Relaxed structures from a DFT study of these cases:
- an N vacancy with added H near the interface of Si3N4 on the polar faces of Al0.25Ga0.75N
- an N vacancy near the interface of Si3N4 on the polar faces of Al0.25Ga0.75N

They can include metastable forms and reference structures, such as a clean host or a free molecule. Learned potentials proposed many of the starting structures, and made any amorphous part.

A periodic cell (Al20Ga55H22N145Si50, charge +1, net moment 1 μB), relaxed in r2SCAN:
292
Lattice="11.4786 0 0 -0.4415 11.4701 0 -0.3003 -0.2072 23.7841" pbc="T T T"
H 7.268 10.321 0.012
N 10.195 1.199 0.473
N 0.041 6.63 0.538
N 9.175 4.407 0.677
N 6.99 1.979 0.78
N 3.833 2.713 0.834
N 0.75 3.52 0.837
N 6.091 5.027 0.766
N 2.121 8.897 0.84
N 10.559 9.68 0.818
N 4.306 11.075 0.769
N 1.633 0.416 0.942
N 3.098 5.803 0.942
N 8.302 7.37 0.914
N 5.24 8.04 0.908
N 7.466 10.421 0.997
Ga 8.739 2.498 1.244
Ga 10.137 7.857 1.331
Al 9.246 10.966 1.312
Ga 6.536 0.277 1.423
Ga 3.357 0.89 1.434
Al 0.402 1.677 1.357
Ga 5.688 3.187 1.398
Ga 10.951 4.87 1.401
Ga 7.836 5.572 1.446
Al 4.759 6.268 1.449
Ga 1.789 7.048 1.376
Al 0.835 10.187 1.413
Ga 2.578 4.096 1.458
Ga 6.984 8.631 1.539
Ga 3.897 9.329 1.494
N 9.221 10.937 3.231
N 0.351 1.754 3.274
N 8.786 2.516 3.254
N 10.959 4.846 3.313
N 10.096 7.842 3.292
N 0.852 10.076 3.324
N 6.521 0.205 3.37
N 3.483 0.953 3.381
N 5.656 3.32 3.355
N 2.568 4.056 3.407
N 7.82 5.546 3.369
N 4.816 6.328 3.372
N 1.727 7.112 3.372
N 6.941 8.613 3.449
N 3.887 9.32 3.42
Ga 1.676 0.442 3.92
Ga 10.09 1.239 3.943
Ga 6.992 2.013 3.928
Al 3.032 5.83 3.926
Ga 10.539 9.648 3.931
Ga 3.896 2.752 3.983
Ga 0.796 3.518 3.969
Ga 9.198 4.287 3.954
Al 6.08 5.056 3.97
Ga -0.041 6.609 3.994
Ga 8.326 7.343 3.976
Al 5.208 8.079 4.01
Al 2.126 8.855 3.998
Ga 7.45 10.434 3.968
Ga 4.337 11.143 4.03
N 1.68 0.456 5.898
N 10.086 1.224 5.9
N 6.979 1.959 5.901
N 3.884 2.748 5.928
N 0.76 3.546 5.931
N 9.246 4.302 5.909
N 6.095 5.043 5.857
N 2.981 5.848 5.856
N -0.045 6.56 5.948
N 8.325 7.361 5.915
N 5.178 8.132 5.891
N 2.146 8.851 5.906
N 10.523 9.65 5.886
N 7.415 10.457 5.924
N 4.358 11.13 5.983
Al 6.536 0.215 6.525
Ga 8.752 2.499 6.51
Ga 5.659 3.258 6.526
Ga 2.56 4.051 6.515
Al 10.973 4.811 6.537
Ga 7.861 5.558 6.494
Ga 4.761 6.321 6.508
Al 1.7 7.096 6.505
Ga 10.102 7.873 6.538
Ga 6.964 8.645 6.498
Al 3.877 9.367 6.518
Ga 3.44 0.962 6.558
Ga 0.373 1.736 6.556
Ga 0.813 10.143 6.56
Ga 9.203 10.913 6.55
N 6.521 0.22 8.432
N 10.982 4.808 8.448
N 7.81 5.552 8.433
N 1.692 7.098 8.405
N 6.924 8.631 8.444
N 3.898 9.333 8.411
N 3.402 0.997 8.526
N 0.404 1.699 8.536
N 8.748 2.503 8.458
N 5.618 3.282 8.488
N 2.602 4.005 8.48
N 4.808 6.316 8.469
N 10.085 7.913 8.484
N 0.815 10.186 8.548
N 9.205 10.911 8.514
Ga 9.182 4.314 9.023
Al 6.086 5.033 9.036
Ga 8.296 7.364 9.009
Al 5.198 8.092 9.011
Ga 10.074 1.237 9.112
Ga 6.969 2 9.084
Al 3.887 2.751 9.089
Ga 0.837 3.514 9.11
Ga 3.003 5.816 9.077
Ga -0.074 6.632 9.089
Ga 2.135 8.86 9.117
Ga 7.411 10.413 9.072
Ga 4.294 11.136 9.055
Al 1.701 0.449 9.171
Ga 10.532 9.67 9.229
N 6.098 5 10.936
N 8.292 7.386 10.909
N 5.169 8.091 10.897
N 3.893 2.756 10.993
N 9.185 4.321 10.957
N 2.945 5.84 11.025
N -0.074 6.68 11.042
N 7.411 10.424 11.036
N 4.247 11.055 11.002
N 1.67 0.448 11.109
N 10.056 1.31 11.067
N 7.031 1.988 11.063
N 0.829 3.48 11.13
N 2.159 8.811 11.094
N 10.523 9.746 11.298
Ga 10.991 4.832 11.465
Ga 7.824 5.627 11.544
Ga 4.761 6.284 11.543
Ga 6.933 8.612 11.524
Ga 6.448 0.175 11.578
Al 0.343 1.703 11.648
Al 8.77 2.593 11.58
Ga 5.656 3.227 11.613
Al 3.909 9.279 11.597
Ga 3.465 0.968 11.706
Al 1.666 7.075 11.681
Ga 2.615 4.057 11.754
Ga 9.1 11.044 11.755
Ga 9.956 7.966 11.863
Ga 0.927 10.113 11.878
H 10.105 6.067 12.9
H 0.22 1.558 13.24
H 3.73 1.135 13.291
N 6.082 0.019 13.414
N 8.912 2.982 13.402
N 10.659 5.365 13.4
N 4.993 6.132 13.445
N 6.892 8.355 13.421
N 8.032 5.828 13.485
N 2.977 4.266 13.633
N 1.584 7.086 13.585
N 4.069 8.74 13.564
N 5.574 3.148 13.717
N 9.015 0.02 13.801
N 1.555 9.817 13.832
H 6.552 3.376 13.926
Si 8.353 7.527 13.852
H 4.314 9.678 13.928
Si 9.065 4.599 13.959
Si 5.462 7.64 14.042
H 0.268 4.244 14.108
H 0.44 2.642 14.218
Si 4.578 4.667 14.191
Si -0.008 6.89 14.188
Si 2.451 8.378 14.333
H 9.313 10.994 14.348
Si 5.583 1.346 14.437
Si 6.944 11.193 14.47
Si 8.821 1.729 14.555
N 0.506 3.515 14.8
N 7.25 1.394 15.137
Si 2.239 3.912 15.1
Si 0.897 10.63 15.111
N 1.494 0.852 15.375
N 10.673 10.646 15.543
N 9.169 4.368 15.622
N 8.554 7.946 15.591
N 10.12 1.868 15.736
N 3.352 2.728 15.712
N 4.649 0.462 15.769
N 5.721 7.656 15.752
N 6.595 10.19 15.776
N 4.707 4.824 15.927
N -0.325 6.784 15.895
Si 10.557 3.487 16.024
N 2.836 8.057 16.024
Si -0.123 0.799 16.159
Si 3.013 1.168 16.154
N 1.962 5.236 16.229
H 9.052 5.17 16.233
Si 7.08 8.605 16.25
Si 9.833 7.603 16.713
Si 4.54 3.339 16.839
Si 4.409 7.935 16.763
N 1.321 10.064 16.751
Si 5.282 10.871 16.779
H 6.432 2.071 16.919
Si 3.462 5.398 17.048
Si 0.534 5.733 17.031
Si -0.334 10.202 17.166
N -0.37 4.176 17.447
N 4.273 9.581 17.398
Si 2.534 9.176 17.456
N 5.699 2.363 17.572
H 6.827 6.034 17.659
N 2.594 1.356 17.796
N 10.335 8.909 17.785
N -0.146 0.319 17.866
N 9.41 6.434 17.892
N 4.078 6.696 17.949
N 6.87 0.126 18.024
N 3.494 4.007 18.045
N 7.129 8.762 17.973
H 2.077 0.609 18.233
N 0.631 6.73 18.448
H 8.7 2.136 18.614
Si 7.941 5.988 18.621
Si 7.39 10.357 18.719
Si 2.678 2.737 18.8
Si 10.067 3.868 18.913
Si 5.926 1.277 19.009
N 9.648 2.195 18.973
N 8.368 4.427 19.177
Si 10.574 6.506 19.202
N 2.114 8.846 19.182
Si 10.367 0.676 19.293
N 8.992 10.66 19.353
Si 6.518 8.122 19.549
Si 10.123 9.287 19.492
Si 4.29 6.274 19.678
N 4.988 -0.06 19.801
N 1.3 3.026 19.821
Si 1.62 7.266 19.808
N 10.937 4.972 19.91
N 3.822 2.304 19.976
N 5.436 4.899 20.01
N 2.581 5.859 20.133
N 7.512 6.854 20.072
N 9.908 7.757 20.15
N 4.911 7.922 20.109
N 6.417 2.48 20.22
N 6.65 9.749 20.15
Si 7.118 4.056 20.288
N 2.149 0.318 20.359
N -0.018 9.883 20.444
Si 1.729 10.062 20.433
Si 1.132 4.652 20.473
Si 3.784 0.741 20.649
Si 4.908 3.367 20.614
Si 4.794 9.735 20.647
Si 1.133 1.592 20.913
N 10.995 0.927 21.001
H -0.381 10.691 20.967
Si 8.704 7.362 21.31
N 0.712 7.367 21.415
H 0.171 8.231 21.372
N 3.15 9.876 21.519
Si 7.271 10.088 21.758
N 8.375 0.278 22.002
N 7.354 4.328 22.026
N 0.773 4.827 22.179
N 9.555 6.024 22.204
N 8.217 8.739 22.153
N 5.542 10.146 22.246
H 7.568 0.818 22.338
N 4.08 0.94 22.326
N 4.517 3.645 22.266
Si 9.809 1.253 22.382
N 1.674 2.296 22.393
N 10.111 3.032 22.373
H 5.475 6.14 22.388
Si -0.158 6.242 22.506
Si 8.962 4.402 22.688
Si 5.769 4.752 22.799
Si 4.061 10.825 22.806
Si 3.43 2.411 22.899
Si 0.373 3.347 22.899
H 1.895 8.669 23.602
H 10.209 9.449 23.578
H 7.945 7.317 23.686
H 4.968 7.89 23.671

A periodic cell (Al20Ga55H22N145Si50, charge +1, net moment 1 μB), relaxed in r2SCAN:
292
Lattice="11.4786 0 0 -0.4415 11.4701 0 -0.3003 -0.2072 23.7841" pbc="T T T"
H 7.268 10.323 0.013
N 10.194 1.2 0.472
N 0.039 6.631 0.54
N 9.174 4.409 0.678
N 6.988 1.982 0.782
N 3.831 2.715 0.833
N 0.748 3.521 0.838
N 6.089 5.029 0.766
N 2.12 8.899 0.84
N 10.558 9.681 0.819
N 4.305 11.077 0.77
N 1.632 0.417 0.945
N 3.096 5.805 0.947
N 8.3 7.372 0.916
N 5.239 8.043 0.909
N 7.465 10.423 0.999
Ga 8.739 2.499 1.238
Ga 10.136 7.858 1.329
Al 9.245 10.969 1.309
Ga 6.534 0.279 1.42
Ga 3.357 0.892 1.431
Al 0.4 1.679 1.353
Ga 5.686 3.19 1.395
Ga 10.95 4.872 1.399
Ga 7.834 5.573 1.443
Al 4.759 6.27 1.447
Ga 1.787 7.05 1.374
Al 0.834 10.188 1.411
Ga 2.576 4.096 1.455
Ga 6.983 8.633 1.538
Ga 3.896 9.331 1.491
N 9.22 10.939 3.23
N 0.35 1.756 3.272
N 8.784 2.517 3.252
N 10.959 4.848 3.313
N 10.095 7.844 3.293
N 0.851 10.077 3.325
N 6.52 0.208 3.369
N 3.483 0.955 3.381
N 5.655 3.322 3.354
N 2.568 4.057 3.405
N 7.819 5.549 3.369
N 4.816 6.33 3.372
N 1.727 7.114 3.373
N 6.941 8.615 3.45
N 3.887 9.322 3.419
Ga 1.676 0.446 3.914
Ga 10.09 1.243 3.939
Ga 6.991 2.016 3.924
Ga 9.197 4.288 3.949
Al 3.032 5.831 3.921
Ga 10.538 9.651 3.927
Ga 3.895 2.754 3.982
Ga 0.796 3.52 3.964
Al 6.079 5.058 3.968
Ga -0.041 6.611 3.99
Ga 8.325 7.345 3.974
Al 5.207 8.081 4.008
Al 2.126 8.857 3.995
Ga 7.449 10.437 3.963
Ga 4.336 11.145 4.028
N 1.681 0.461 5.895
N 10.087 1.228 5.897
N 6.978 1.962 5.9
N 3.884 2.751 5.928
N 0.762 3.548 5.925
N 9.245 4.303 5.906
N 6.095 5.044 5.856
N 2.983 5.848 5.853
N -0.044 6.563 5.948
N 8.324 7.363 5.918
N 5.177 8.133 5.891
N 2.148 8.854 5.903
N 10.523 9.653 5.886
N 7.413 10.46 5.921
N 4.358 11.133 5.983
Al 6.535 0.218 6.524
Ga 8.751 2.501 6.507
Ga 5.658 3.259 6.526
Ga 2.559 4.052 6.515
Al 10.974 4.809 6.527
Ga 7.861 5.556 6.487
Ga 4.761 6.321 6.506
Al 1.705 7.098 6.497
Ga 10.103 7.876 6.53
Ga 6.961 8.65 6.492
Al 3.878 9.371 6.516
Ga 0.817 10.148 6.55
Ga 9.2 10.919 6.541
Ga 3.441 0.965 6.557
Ga 0.374 1.74 6.555
N 6.522 0.223 8.432
N 10.984 4.807 8.435
N 7.811 5.553 8.431
N 1.701 7.098 8.399
N 6.922 8.635 8.443
N 3.9 9.336 8.409
N 3.404 1.001 8.526
N 0.404 1.704 8.534
N 8.747 2.507 8.455
N 5.617 3.285 8.49
N 2.599 4.006 8.48
N 4.811 6.316 8.469
N 10.086 7.915 8.489
N 0.822 10.192 8.539
N 9.201 10.917 8.505
Ga 9.19 4.314 9.018
Al 6.088 5.033 9.039
Ga 8.285 7.364 8.979
Al 5.195 8.092 9.01
Ga 10.075 1.242 9.11
Ga 6.969 2.004 9.086
Al 3.885 2.755 9.095
Ga 0.834 3.518 9.127
Ga 3.008 5.811 9.078
Ga -0.061 6.618 9.052
Ga 2.138 8.863 9.112
Ga 7.41 10.418 9.073
Ga 4.294 11.14 9.056
Al 1.702 0.457 9.171
Ga 10.538 9.693 9.194
N 9.193 4.326 10.95
N 6.111 5.003 10.942
N 8.282 7.384 10.901
N 5.17 8.088 10.897
N 3.888 2.762 10.998
N 2.948 5.836 11.026
N -0.063 6.686 11.019
N 7.411 10.422 11.039
N 4.248 11.056 11.002
N 1.667 0.45 11.106
N 10.054 1.304 11.059
N 7.033 1.991 11.064
N 0.808 3.5 11.133
N 2.162 8.812 11.086
N 10.523 9.741 11.29
Ga 10.967 4.868 11.519
Ga 7.845 5.612 11.539
Ga 4.764 6.276 11.55
Ga 6.924 8.619 11.523
Ga 6.447 0.181 11.584
Al 8.777 2.594 11.58
Ga 5.653 3.228 11.623
Ga 9.995 7.914 11.597
Al 3.91 9.28 11.596
Ga 3.463 0.972 11.709
Al 0.337 1.712 11.658
Al 1.684 7.076 11.676
Ga 2.597 4.054 11.78
Ga 9.096 11.049 11.77
Ga 0.935 10.117 11.881
H 0.207 1.522 13.236
H 3.729 1.13 13.292
N 6.082 0.023 13.417
N 8.942 2.997 13.388
N 8.178 5.856 13.447
N 6.864 8.327 13.413
N 10.851 5.215 13.461
N 5.002 6.11 13.452
N 1.582 7.073 13.571
N 4.056 8.728 13.56
N 5.568 3.151 13.712
N 2.951 4.258 13.655
H 10.56 7.767 13.654
N 9.013 0.029 13.795
N 1.537 9.785 13.822
H 6.544 3.386 13.931
H 0.004 4.493 13.873
Si 9.19 4.61 13.943
Si 8.277 7.505 13.902
H 4.301 9.662 13.935
Si 5.432 7.626 14.05
Si 4.55 4.651 14.207
Si 0.042 6.726 14.196
H 0.449 2.638 14.297
Si 2.438 8.359 14.333
Si 5.576 1.354 14.44
H 9.313 11.013 14.352
Si 6.948 11.22 14.477
Si 8.828 1.758 14.563
N 0.555 3.387 14.997
N 7.247 1.417 15.129
Si 2.185 3.879 15.123
Si 0.9 10.599 15.113
N 1.527 0.803 15.367
N 10.673 10.641 15.526
N 9.225 4.356 15.603
N 8.547 7.943 15.592
N 3.383 2.726 15.705
N 4.656 0.455 15.77
N 10.09 1.843 15.762
N 5.719 7.662 15.752
N 6.599 10.198 15.771
N 4.717 4.831 15.936
N -0.324 6.766 15.888
Si 10.623 3.457 16.032
N 2.839 8.05 16.017
Si -0.105 0.807 16.128
Si 3.024 1.169 16.149
H 9.083 5.135 16.233
N 1.961 5.241 16.246
Si 7.071 8.619 16.259
Si 9.839 7.591 16.713
N 1.3 10.022 16.749
Si 4.548 3.34 16.84
Si 4.405 7.931 16.768
Si 5.279 10.87 16.781
H 6.437 2.069 16.923
Si 0.527 5.715 17.048
Si 3.461 5.394 17.05
Si -0.352 10.204 17.154
N 4.268 9.577 17.397
N 11.084 4.192 17.478
Si 2.527 9.166 17.459
N 5.707 2.364 17.578
H 6.818 6.037 17.664
N 2.589 1.357 17.79
N 10.316 8.909 17.774
N -0.143 0.32 17.851
N 9.4 6.44 17.896
N 6.868 0.124 18.024
N 3.5 4.004 18.049
N 4.077 6.695 17.951
N 7.124 8.765 17.976
H 2.038 0.62 18.205
H 8.737 2.131 18.523
N 0.618 6.736 18.452
Si 7.934 5.989 18.623
Si 7.39 10.361 18.722
Si 2.676 2.736 18.796
Si 10.063 3.873 18.92
Si 5.928 1.279 19.01
N 9.642 2.197 18.982
N 8.362 4.43 19.183
Si 10.566 6.506 19.208
N 2.116 8.844 19.187
Si 10.37 0.68 19.279
N 8.994 10.663 19.348
Si 10.12 9.287 19.485
Si 6.514 8.124 19.552
Si 4.286 6.275 19.68
N 4.988 -0.059 19.803
N 1.3 3.029 19.823
Si 1.613 7.267 19.809
N 10.928 4.977 19.929
N 3.818 2.304 19.977
N 5.432 4.902 20.015
N 2.575 5.861 20.133
N 7.509 6.858 20.075
N 4.908 7.925 20.112
N 6.411 2.481 20.227
N 9.904 7.762 20.152
N 6.65 9.751 20.152
Si 7.115 4.054 20.29
N 2.148 0.319 20.36
N -0.02 9.885 20.436
Si 1.726 10.064 20.431
Si 1.127 4.653 20.474
Si 3.782 0.742 20.648
Si 4.903 3.369 20.613
Si 4.791 9.737 20.647
Si 1.132 1.595 20.91
N 10.994 0.931 20.995
H -0.385 10.695 20.955
Si 8.7 7.366 21.312
N 0.709 7.372 21.421
H 0.166 8.235 21.376
N 3.148 9.877 21.521
Si 7.269 10.09 21.759
N 8.373 0.279 22.001
N 7.351 4.329 22.029
N 0.774 4.829 22.184
N 9.55 6.029 22.21
N 8.213 8.741 22.159
N 5.54 10.148 22.248
H 7.566 0.824 22.328
N 4.078 0.942 22.327
N 4.513 3.648 22.267
Si 9.808 1.255 22.373
N 1.67 2.296 22.395
N 10.109 3.035 22.374
H 5.471 6.144 22.391
Si -0.161 6.243 22.505
Si 8.959 4.405 22.687
Si 5.766 4.754 22.797
Si 4.058 10.827 22.805
Si 3.426 2.413 22.896
Si 0.371 3.349 22.898
H 1.893 8.671 23.602
H 10.207 9.45 23.578
H 7.944 7.321 23.688
H 4.968 7.893 23.672

A periodic cell (Al20Ga55H22N145Si50, charge +4), relaxed in r2SCAN:
292
Lattice="11.4786 0 0 -0.4415 11.4701 0 -0.3003 -0.2072 23.7841" pbc="T T T"
H 7.349 10.282 0.027
N 10.201 1.193 0.482
N 0.043 6.63 0.562
N 9.176 4.403 0.689
N 7.001 1.98 0.784
N 3.843 2.715 0.836
N 6.096 5.026 0.771
N 2.138 8.895 0.849
N 10.575 9.676 0.835
N 4.309 11.088 0.766
N 0.75 3.518 0.856
N 8.317 7.368 0.94
N 5.259 8.043 0.92
N 1.648 0.414 0.954
N 3.111 5.804 0.962
N 7.486 10.415 1.018
Ga 8.749 2.494 1.249
Al 9.266 10.963 1.329
Ga 6.551 0.272 1.409
Ga 3.371 0.894 1.441
Al 0.414 1.673 1.362
Ga 5.7 3.186 1.401
Ga 10.954 4.868 1.415
Ga 1.804 7.049 1.381
Ga 10.149 7.858 1.351
Al 0.854 10.184 1.418
Ga 2.588 4.095 1.461
Ga 7.842 5.57 1.456
Al 4.775 6.272 1.456
Ga 3.917 9.334 1.49
Ga 6.999 8.628 1.558
N 0.377 1.751 3.28
N 8.811 2.513 3.261
N 10.983 4.844 3.331
N 10.123 7.841 3.317
N 0.881 10.074 3.336
N 9.252 10.934 3.25
N 6.551 0.202 3.368
N 3.514 0.953 3.389
N 5.685 3.32 3.364
N 2.597 4.051 3.412
N 7.848 5.546 3.386
N 4.849 6.327 3.384
N 1.756 7.111 3.387
N 3.921 9.321 3.423
N 6.974 8.609 3.473
Ga 1.708 0.444 3.906
Ga 10.119 1.241 3.939
Ga 7.019 2.009 3.918
Al 3.066 5.825 3.912
Ga 10.571 9.648 3.933
Ga 3.926 2.751 3.979
Ga 0.828 3.513 3.959
Ga 9.222 4.282 3.952
Al 6.111 5.054 3.975
Ga -0.008 6.608 3.993
Ga 8.356 7.339 3.985
Al 5.237 8.078 4.011
Al 2.163 8.856 3.99
Ga 7.477 10.435 3.962
Ga 4.37 11.142 4.024
N 1.727 0.459 5.895
N 10.129 1.227 5.905
N 7.023 1.955 5.906
N 3.931 2.749 5.935
N 0.81 3.537 5.928
N 9.285 4.296 5.921
N 6.145 5.04 5.877
N 3.033 5.839 5.854
N 5.223 8.128 5.905
N 2.199 8.853 5.905
N 10.569 9.648 5.909
N 7.453 10.455 5.931
N 0.003 6.558 5.969
N 8.372 7.357 5.951
N 4.403 11.129 5.992
Al 6.58 0.216 6.517
Ga 3.487 0.963 6.541
Ga 0.42 1.732 6.541
Ga 8.792 2.493 6.5
Ga 5.705 3.249 6.515
Ga 2.606 4.047 6.501
Al 11.022 4.793 6.503
Ga 7.91 5.547 6.489
Ga 4.807 6.316 6.497
Al 1.765 7.096 6.473
Ga 10.155 7.87 6.523
Ga 7.004 8.649 6.483
Al 3.926 9.37 6.511
Ga 0.875 10.149 6.523
Ga 9.239 10.921 6.521
N 6.581 0.219 8.441
N 11.048 4.78 8.42
N 1.785 7.097 8.383
N 3.96 9.331 8.419
N 3.464 1 8.525
N 0.458 1.689 8.537
N 8.801 2.499 8.468
N 5.679 3.276 8.497
N 2.657 4.003 8.486
N 7.882 5.547 8.474
N 4.875 6.311 8.479
N 10.161 7.906 8.546
N 6.983 8.63 8.462
N 0.897 10.195 8.533
N 9.246 10.922 8.501
Ga 8.337 7.368 8.946
Ga 9.273 4.288 8.994
Al 6.138 5.019 9.014
Ga 0.047 6.568 8.972
Al 5.253 8.087 8.999
Ga 4.351 11.141 9.031
Ga 10.132 1.239 9.101
Ga 7.026 1.996 9.085
Al 3.946 2.749 9.071
Ga 0.896 3.495 9.1
Ga 3.075 5.805 9.062
Ga 2.199 8.859 9.097
Ga 10.613 9.738 9.109
Ga 7.463 10.42 9.066
Al 1.77 0.459 9.156
N 6.192 5 10.944
N 5.252 8.082 10.907
N 3.959 2.759 10.993
N 9.3 4.31 10.971
N 3.025 5.834 11.031
N 0.066 6.628 10.964
N 8.402 7.39 10.96
N 4.309 11.057 10.99
N 1.745 0.451 11.112
N 10.115 1.287 11.062
N 7.1 1.982 11.087
N 0.867 3.478 11.124
N 2.221 8.807 11.089
N 7.474 10.406 11.052
Ga 10.197 7.917 11.207
Ga 7.953 5.587 11.348
N 10.598 9.749 11.308
Ga 11.075 4.858 11.525
Ga 4.837 6.271 11.521
Ga 7.001 8.613 11.504
Ga 6.506 0.167 11.585
Al 0.397 1.692 11.648
Al 8.846 2.57 11.586
Ga 5.721 3.217 11.621
Al 3.971 9.285 11.56
Ga 3.541 0.97 11.659
Ga 2.648 4.037 11.714
Al 1.759 7.076 11.673
Ga 9.15 11.044 11.772
Ga 1.008 10.128 11.88
H 0.249 1.464 13.222
H 3.928 1.181 13.316
N 6.072 -0.061 13.406
N 9.02 2.983 13.405
N 6.9 8.259 13.419
N 10.981 5.206 13.534
N 8.2 5.792 13.52
N 5.09 6.08 13.454
N 4.098 8.752 13.546
N 2.902 4.263 13.611
N 1.613 7.138 13.574
N 5.543 3.166 13.701
H 7.211 5.492 13.668
N 9.01 0.018 13.811
H 0 4.319 13.827
N 1.579 9.83 13.817
H 4.39 9.695 13.879
H 6.504 3.346 14.005
Si 9.349 4.541 13.991
Si 5.397 7.634 14.059
Si 4.505 4.63 14.174
Si 8.06 7.385 14.18
H 0.383 2.471 14.322
Si 2.48 8.435 14.323
Si 5.46 1.292 14.365
H 9.302 11 14.374
Si 6.932 11.241 14.482
Si 8.807 1.734 14.576
Si 0.632 6.278 14.612
N 0.508 3.257 14.983
Si 2.144 3.735 15.033
N 7.196 1.435 15.063
Si 0.884 10.571 15.126
N 1.487 0.769 15.384
N 9.258 4.33 15.643
N 10.663 10.575 15.56
N 3.346 2.68 15.657
N 8.561 7.953 15.659
N 4.614 0.421 15.762
N 10.041 1.779 15.812
N 5.743 7.66 15.754
N 6.586 10.217 15.777
N 4.59 4.856 15.891
N -0.335 6.758 15.94
N 1.742 5.305 15.975
N 2.848 8.01 15.987
Si 10.615 3.365 16.089
Si -0.144 0.744 16.165
Si 2.986 1.128 16.162
H 9.144 5.105 16.288
Si 7.04 8.679 16.322
Si 4.426 3.374 16.829
Si 9.872 7.59 16.794
Si 4.401 7.921 16.77
N 1.314 9.983 16.753
Si 5.253 10.887 16.793
H 6.331 2.157 16.912
Si 3.32 5.468 16.934
Si 0.409 5.654 17.151
Si -0.328 10.173 17.199
N 4.265 9.558 17.386
N 11.083 4.122 17.523
Si 2.529 9.141 17.504
N 5.586 2.403 17.571
H 6.832 6.038 17.656
N 2.533 1.369 17.782
N 10.331 8.891 17.826
N -0.148 0.286 17.881
N 3.243 4.059 17.916
N 9.41 6.411 17.924
N 3.984 6.69 17.92
N 6.832 0.152 18.02
N 7.119 8.78 18.003
H 2.035 0.617 18.236
N 0.61 6.695 18.496
H 8.692 2.098 18.602
Si 7.922 5.974 18.648
Si 7.358 10.392 18.75
Si 2.582 2.753 18.785
Si 5.86 1.3 19.003
N 9.622 2.166 19.005
Si 10.033 3.834 18.989
N 8.343 4.41 19.19
N 2.086 8.831 19.206
Si 10.359 0.658 19.321
Si 10.549 6.493 19.282
N 8.968 10.655 19.366
Si 10.095 9.287 19.538
Si 6.494 8.124 19.584
Si 4.253 6.26 19.669
N 4.935 -0.053 19.773
N 1.246 3.019 19.848
N 3.794 2.337 19.907
Si 1.605 7.257 19.863
N 5.396 4.894 19.957
N 10.903 4.956 19.962
N 7.491 6.852 20.083
N 4.876 7.915 20.079
N 6.374 2.477 20.215
N 2.563 5.848 20.161
N 9.874 7.758 20.184
N 6.611 9.76 20.159
Si 7.093 4.035 20.3
N 2.119 0.327 20.351
Si 1.109 4.641 20.517
N -0.04 9.879 20.472
Si 1.706 10.07 20.454
Si 3.748 0.773 20.623
Si 4.868 3.383 20.604
Si 4.754 9.748 20.651
Si 1.104 1.583 20.941
N 10.975 0.91 21.023
H -0.401 10.687 21.001
Si 8.67 7.36 21.348
N 0.685 7.36 21.435
H 0.156 8.232 21.398
N 3.12 9.876 21.525
Si 7.231 10.103 21.774
N 8.348 0.282 22.017
N 7.335 4.321 22.026
N 0.757 4.828 22.212
N 9.533 6.027 22.231
N 8.168 8.744 22.162
N 5.506 10.158 22.24
N 4.062 0.958 22.297
N 4.491 3.658 22.255
H 7.545 0.83 22.353
Si 9.789 1.246 22.404
N 1.659 2.297 22.407
N 10.098 3.027 22.382
H 5.463 6.135 22.378
Si -0.178 6.24 22.542
Si 8.946 4.395 22.701
Si 5.755 4.751 22.807
Si 4.036 10.844 22.804
Si 3.417 2.418 22.904
Si 0.356 3.342 22.922
H 1.912 8.668 23.611
H 10.231 9.449 23.594
H 7.955 7.312 23.713
H 4.996 7.893 23.683
